DFT results

Formula & Space group & System & Method & Remark & Volume change per O atom relative to the pure host [Å^3] \\
\hline
AlN & P6$_{3}$mc & ordered alloy formed by replacing 1 out of every 8 N atoms with O, wurtzite-type Al$_{8}$N$_{7}$O, charge-neutral cell with Cm symmetry & r2SCAN & good to about 1 Å³ & 3.1 \\